Computed values

r2SCAN+rVV10 predicts that orthorhombic Ag2Zn2O5 (silver zinc oxide) (Pna21) has an atomic volume of 11 Å³/atom.
DFT-r2SCAN gives cubic beryllium monoxide (BeO) (Pa-3) a volumetric mass density of 3.08 g/cc, an energy relative to competing phases of 376 meV per atom and a cohesive energy (E_coh) of 5.92 eV per atom. Measurements on BeO (P63mc) find a cohesive energy of 6.09 eV per atom. Measurements on BeO (bromellite, P63mc) find a density of 3.02 g/cm³.
DFT-r2SCAN gives monoclinic InThMo2N5 (indium thorium molybdenum nitride) (P21/m) an E_f of -0.7 eV per atom.
r2SCAN+rVV10 predicts that the (001) surface of CsRb2TlAt4 (Pmm2) (remark: perhaps lowered by a distortion) has a surface energy γ of 0.2 J/m^2.
r2SCAN+U predicts that rhombohedral Ba4Mo2ReO12 (barium molybdenum rhenium oxide) (R-3m) has a largest local moment of 1.16 μB, a saturation magnetisation μ_0M_s of 0.00 T and a lowest energy among non-FM spin configurations, referenced to FM of -111 meV per magnetic atom.
DFT-PBEsol gives a (102)-oriented orthorhombic intermetallic MnFe surface (Pnma) (treated as non-magnetic) a surface energy γ of 3.6 J/m^2.
DFT-r2SCAN gives orthorhombic intermetallic SrTi3Au5 (Cmcm) a largest local moment of 0.94 μB, a saturation magnetisation μ_0M_s of 0.00 T, a magnitude of the spin polarization at the Fermi level of 0.00 % and a lowest energy among non-FM spin configurations, referenced to FM of -7 meV per magnetic atom.
r2SCAN+rVV10 gives Bi2GeSe5 (P21/m) an E_f of -0.3 eV per atom.